Calculated properties

compound	symmetry	theory	result
MnNiZnGa	F-43m	r²SCAN	site-resolved magnetic moment (Mn) 3.70 μ_B; site-resolved magnetic moment (Ni) 0.35 μ_B; site-resolved magnetic moment (Ga) -0.05 μ_B
LaNiCu4	P-6m2	r²SCAN	n(La 5d) per atom summed over filled states 2.5; E<sub>F</sub>-referenced center of mass of the occupied La 5d partial DOS -2.92 eV; n(La 4f) per atom summed over filled states 0.2; E<sub>F</sub>-referenced center of mass of the occupied La 4f partial DOS -2.35 eV; n(Ni 3d) per atom summed over filled states 8.9; E<sub>F</sub>-referenced center of mass of the occupied Ni 3d partial DOS -1.68 eV
Y<sub>2</sub>Co<sub>17</sub>C	No. 12	r²SCAN	unscreened plasma frequency 2.72 eV; Fermi-surface rms average of v<sub>F</sub> 2.13 ×10⁵ m/s; resistivity–mean free path product (ρλ) 19.5 ×10⁻¹⁶ Ω m²; lowest Drude plasma frequency 2.42 eV; largest principal value of ω<sub>p</sub> 3.19 eV; ρλ along the most favorable axis 16.1 ×10⁻¹⁶ Ω m²
RaLa<sub>2</sub>Cr<sub>2</sub>O<sub>7</sub>	No. 139	r²SCAN+U	formation energy -3.11 eV per atom
Ba<sub>4</sub>ScIr<sub>3</sub>O<sub>12</sub>	No. 166	r²SCAN	calculated E<sub>gap</sub> with SO coupling 0.00 eV
W<sub>2</sub>Co<sub>3</sub>P	No. 194	r²SCAN	average volume of tungsten atoms by Bader partitioning 13.7 Å³; average volume of cobalt atoms by Bader partitioning 9.9 Å³; average volume of phosphorus atoms by Bader partitioning 12.4 Å³
Ti<sub>2</sub>Ga<sub>5</sub>	No. 127	r²SCAN	volume 16.4 Å3/atom
C<sub>2</sub>H<sub>8</sub>Br<sub>3</sub>CdN	No. 14	r²SCAN+rVV10	density of states effective mass for electrons 0.74 m_0; CB effective density of states at 300 K 1.6e+19 per cm³; gap to the next-higher conduction band 0.10 eV; m<sub>h</sub>* 4.9 m_0; hole density-of-states effective mass 5.1 m_0; N<sub>V</sub> (300 K) 2.9e+20 per cm³
CoGaRhO<sub>4</sub>	No. 91	r²SCAN+U	energy above hull (E<sub>hull</sub>) 33 meV/atom; ρ<sub>calc</sub> 6.60 g/cm3
2H-TaS2	P63/mmc	r²SCAN+rVV10	magnetic moment per atom 0.00 μ_B/atom
La<sub>2</sub>YAu<sub>2</sub>	No. 127	r²SCAN	n(Au 5d) per atom summed over filled states 9.5; E<sub>F</sub>-referenced center of mass of the occupied Au 5d partial DOS -5.03 eV
Ca<sub>2</sub>Zn<sub>5</sub>In	No. 63	r²SCAN	C11 99.2 GPa; C12 24.6 GPa; C13 40.9 GPa; C22 103 GPa; C23 34.0 GPa; C33 100 GPa
SrRhZn<sub>3</sub>	No. 12	r²SCAN	volume 20.5 Å3/atom
Ca<sub>2</sub>CuAu<sub>4</sub>Ga<sub>3</sub>	No. 115	r²SCAN	DOS at E<sub>F</sub> with SOC 0.41 per eV per atom
EuPt<sub>4</sub>B	No. 191	r²SCAN	product of resistivity and electron mean free path along the least favourable axis 18.0 ×10⁻¹⁶ Ω m²; spin polarization of the current -30 %
B<sub>8</sub>O	No. 6	r²SCAN	hole effective mass at 18° from the normal to the bc plane 0.36 m_0; hole mass 18° off the c-axis 0.72 m_0; hole effective mass along b 0.73 m_0
ordered Mg<sub>0.25</sub>Zn<sub>0.75</sub>	No. 194	r²SCAN	volume-specific absorption cross-section σ<sub>abs</sub>/V of a small sphere in H₂O (400–700 nm) 5.0 μm²/μm³; volume-specific absorption cross-section σ<sub>abs</sub>/V of a small sphere in H₂O (700–1350 nm) 1.5 μm²/μm³
Cs<sub>2</sub>NiSF<sub>6</sub>	No. 139	r²SCAN+U	in-plane (ab) electron effective mass 2.6 m_0; electron effective mass along c 42 m_0
Rb2HgF5	C2/c	r²SCAN shifted to the HSE06 gap	long-wavelength refractive index 1.60; ion-clamped dielectric constant 2.55; real part of the complex refractive index at 589 nm 1.68; birefringence in the long-wavelength limit 0.167; birefringence value (Δn) at λ = 589 nm 0.409; photon energy at which the direct absorption coefficient reaches 1 μm⁻¹ 1.56 eV
K3ThF8	Pm-3m	r²SCAN	volume 18.1 Å3/atom
USr2K3Te6	C2/m, no. 12	r²SCAN+rVV10 shifted to the HSE06 gap	long-wavelength refractive index 2.48; ion-clamped dielectric constant 6.14; real part of the complex refractive index at 589 nm 2.49; birefringence in the long-wavelength limit 0.121; birefringence value (Δn) at λ = 589 nm 0.280; photon energy at which the direct absorption coefficient reaches 1 μm⁻¹ 1.57 eV
IrZn<sub>2</sub>	No. 123	r²SCAN	average QTAIM charge of Ir -0.92 e; average QTAIM charge of Zn 0.46 e
Au<sub>2</sub>Zn<sub>7</sub>	No. 164	r²SCAN	average volume of gold atoms by Bader partitioning 21.0 Å³; average volume of zinc atoms by Bader partitioning 13.0 Å³
Sr2HgP2	Cmc21	r²SCAN+rVV10	energy above hull (E<sub>hull</sub>) 0.0 meV/atom; cohesive energy per atom 3.36 eV per atom; ρ<sub>calc</sub> 5.47 g/cm3; ΔE<sub>f</sub> with SOC -1.029 eV per atom